{"compound": "interstitial Cl near the interface of SiO2 on Si3N4", "system": "2.5 Å into the amorphous SiO2 from interface 2, bonded to 1 N at charge +1, bonded to 1 Si at charge -1", "method": "HISS", "remark": "one site in one model; its depth differs with its charge; the same calculation in HSE06 missed its lab check", "ε(+1/0) − E_VBM, a-Si3N4 [eV]": 0.63}